Simulation summary

* Cd₄ZnSSe₄ (R3m, #160), neutral S-on-Se antisite defect (SSe) (site 1 of 4), 30 atoms per supercell, pure elements as reference: DFT-r2SCAN ΔE_f -0.15 eV